InAlP2 [No. 115], Sn substitutional on Al (Sn(Al)) | DD-RSH-CAM | distance from the Sn atom to its nearest neighbour, P (charge 0) 2.58 Å | displacement of the Sn atom from the lattice site (charge 0) 0.15 Å | distance from the Sn atom to its nearest neighbour, P (charge -1) 2.65 Å | displacement of the Sn atom from the lattice site (charge -1) 0.42 Å